MAX-phase CGaMo₂, Mn in an interstitial position (Mnᵢ); r2SCAN meta-GGA (remark: with the framework broken); binding energy of an extra manganese atom to the host lattice: -1.38 eV